First-principles data

La$_{3}$AgAl$_{3}$Ge$_{2}$(10-10) slab in P-62m, No. 189, 6.3 Å thick; HSE06; average DOS within approximately ±0.2 eV of the Fermi level: 0.259 states/eV per atom
Ti4AgZn in P4/mmm, (110) surface, 6.2 Å film; r2SCAN; average DOS within approximately ±0.2 eV of the Fermi level: 1.451 states/eV per atom